DFT results

According to HSE06-D3(BJ)//r²SCAN+rVV10, a neutral P atom on N's site in clean GaN(0001)-(2×2) with Ga adatoms (surface supercell of 1.05 nm²) (remark: r2SCAN+rVV10 missed its lab check; includes a rearrangement of the surface) has a segregation energy from layer 6 to layer 4, negative if favorable of -0.45 eV.
At the rev-vdW-DF2//r²SCAN+rVV10 level, a neutral As atom on Si's site in H-covered 4H-SiC(000-1) (0.98 nm² cell) (remark: r2SCAN+rVV10 missed its lab check; a state is metallic, and so sensitive to the k-mesh) shows a segregation energy from the sixth atomic layer to the fourth atomic layer (negative if favourable) of 0.06 eV.
At the HSE06-D3(BJ)//r²SCAN+rVV10 level, a neutral O atom on N's site in clean GaN(10-10) under +3.0% biaxial strain (surface supercell of 1.40 nm²) (remark: r2SCAN+rVV10 missed its lab check; includes a rearrangement of the surface; its electronic state is in doubt; may include the trapping of the dopant's carrier) shows a segregation energy from layer 6 to layer 4, negative if favorable of -0.12 eV.
At the rev-vdW-DF2//r²SCAN+rVV10 level, a neutral Si atom on Ga's site in hydrogen-terminated GaN(000-1) surface (three out of four top-layer atoms carry H, 1.05 nm² simulation cell) (remark: r2SCAN+rVV10 missed its lab check; the polar slab has an unscreened field) shows a segregation energy from layer 6 to layer 4, negative if favorable of -0.03 eV.